Q: What does OFR2 give for tetragonal BaCdO₂ (P4/mmm)?
A: The density of states N(E) averaged over approximately E_F ± 0.2 eV is 0.188 states/eV per atom and the Fermi velocity averaged over the Fermi surface is 2.667 10⁵ m/s.

Task: estimate the mBEEF result for cubic Mg₂GeSe₄ (Fd3̄m).
Answer: theoretical band gap 0.00 eV
Experimentally, Mg2GeSe4 (orthorhombic, Pnma) has a band gap of 2.02 eV (single crystal).